Computed values

GaIr₂W, slab model of the (110) surface, thickness ≈ 10 Å
functional: hybrid DFT (HSE06)
calculated band gap Eg: 0.00 eV

orthorhombic Al₆Cu₃Ni₂Pt (Fmm2), Au incorporated on the Cu sublattice (next to 8 Al, 4 Cu and 2 Ni), substituted fraction x = 1/6
functional: DFT (r2SCAN)
average DOS within approximately ±0.4 eV of the Fermi level: 0.231 states/eV per atom

Sc5SbSe5 (C2/m), (100) surface, 11.5 Å film
functional: hybrid DFT (HSE06)
remark: doubtful: it includes the strain energy of another functional's geometry
γ_surf: 1.26 J/m2

tetragonal Pt₂Sc₂Ba (I4/mmm), Zr incorporated on the Sc sublattice, substituted fraction x = 1/10
functional: PET-OMAD-S (machine-learned potential)
substitutional energy: 0.42 eV